Computed values

Q: What does r²SCAN+rVV10 give for cubic RbBr(110) on a cubic InP(110) substrate?
A: The ideal work of separation (W_sep) is 0.263 J/m^2, the shortest interfacial contact distance is 2.77 Å and the interfacial dipole shift is -1.46 eV.

Task: estimate the r²SCAN+rVV10 result for tetragonal HgCdTe2(001) [zincblende (100)] on a tetragonal CaO2(001) substrate.
Answer: ideal work of separation (W_sep) 0.335 J/m^2, shortest interfacial contact distance 2.69 Å and interfacial dipole shift 0.406 eV

Task: estimate the r²SCAN+rVV10 result for scheelite-type CaZnF4(001) on a trigonal BaMg2As2(0001) substrate.
Answer: ideal work of separation (W_sep) 0.921 J/m^2, shortest interfacial contact distance 1.93 Å and interfacial dipole shift 1.01 eV

Task: estimate the r²SCAN+rVV10 result for η′-Cu6Sn5(110) on a fcc Al(111) substrate, coincidence cell 3.
Answer: ideal work of separation (W_sep) 1.67 J/m^2, shortest interfacial contact distance 2.39 Å and work function difference (Cu6Sn5 minus Al) 0.242 eV